DFT results

* BiCdCa2Sb (Cmc2_1, orthorhombic): r²SCAN+rVV10 average volume per atom 29.9 Å3/atom
* iodine(III) fluoride (Pnma, orthorhombic): HSE06 hybrid DFT computed direct band gap 3.68 eV, bandgap calculated with spin–orbit coupling (SOC) 3.62 eV, computed direct band gap with SOC 3.71 eV